DFT results

r²SCAN gives FeSi-type rhodium monosilicide a polycrystalline longitudinal elastic wave velocity vl of 6.631 km/s, a S-wave velocity of the polycrystalline material of 3.357 km/s and a Debye temperature from elastic wave velocities of 478.5 K.

GGA-PBEsol predicts that MoNbTi2O8 (Pm, monoclinic) (remark: doubtful) has a net spin moment of 0.09 μB/atom.